Simulation summary

* ZrCoBi2 [No. 156]: r²SCAN density 10.05 g/cm³, energy above competing phases 165 meV/atom, cohesive energy 3.90 eV/atom, states at Fermi level 0.10 per eV per atom
* Mg13Al2O16 [No. 166]: HSE calculated band gap 6.54 eV
* HgIr2Se4 [No. 227]: r²SCAN density 9.65 g/cm³, energy above competing phases 10 meV/atom, cohesive energy 3.91 eV/atom
* Ti2CN(10-14) surface [No. 166]: r²SCAN work function 3.41 eV
* BaMgO2 [No. 152]: r²SCAN mean surface energy of the equilibrium shape 1.07 J/m², share of the equilibrium shape on its main form of face 31 %, flatness of the equilibrium shape 1, elongation of the equilibrium shape 1, sphericity of the equilibrium shape 0.97, formation energy of a 5 nm particle -2.671 eV per atom
* CsRbHf4Zr4N10 [No. 26]: r²SCAN+rVV10 bulk modulus 175 GPa
* Na3Zn4InF12 [R3], gap: G0W0: the Bethe-Salpeter equation (on r²SCAN's bands, from G0W0's gap) calculated photon energy of the first bright exciton (counted from G0W0's gap) 5.65 eV
* BiRuO3(SeO4) [No. 147]: r²SCAN+rVV10 largest atomic moment 1.32 μB, magnetisation 0.00 T, lead of parallel spins over the best other order -258 meV per magnetic atom
* Al2Ge2O7 [No. 2]: HSE calculated band gap 5.32 eV
* Zr8O3N2 [C2/m]: HSE calculated band gap 0.00 eV
* CsNdMgTe3(010) surface [No. 63]: band alignment in G0W0 (on r²SCAN's bands) (remark: 4f levels left out) ionisation energy by G0W0 4.28 eV, electron affinity by G0W0 at the most stable face 1.30 eV
* Fe3Rh [P4/nmm]: r²SCAN density 8.97 g/cm³, energy above competing phases 104 meV/atom, cohesive energy 4.92 eV/atom, states at Fermi level 0.63 per eV per atom